| Formula | Method | Remark | Energy change on moving from the terrace to the foot of the step [eV] |
|---|---|---|---|
| single Cu adatom at an In-substituted close-packed step of Cu(100), with every second edge atom replaced by In | r²SCAN+rVV10 | the adatom is metastable, as it's lower once it enters or rearranges the surface; the added element's arrangement is assumed | -0.486 |
| single Ir adatom at a B-type step on Ir(111) with Bi in every other edge site | RPBE | the adatom is metastable, as it's lower once it enters or rearranges the surface; the added element's arrangement is assumed | -0.733 |